Simulation summary

At the r2SCAN+rVV10 level, rhombohedral MnPt<sub>3</sub>Te<sub>8</sub> (R-3m, No. 166) shows a maximum ρλ over the transport axes of 40.4 ×10⁻¹⁶ Ω m² and a current spin polarisation P of 23 %.
According to r2SCAN, orthorhombic Hf<sub>6</sub>CuC<sub>4</sub> (Cmcm, No. 63) has a maximum ρλ over the transport axes of 44.3 ×10⁻¹⁶ Ω m².
At the r2SCAN level, Ta3Ge (P42/n) shows a maximum ρλ over the transport axes of 40.7 ×10⁻¹⁶ Ω m².
At the r2SCAN level, orthorhombic Mg<sub>3</sub>Pt<sub>2</sub>Ga (Ibam, No. 72) shows a maximum ρλ over the transport axes of 16.1 ×10⁻¹⁶ Ω m².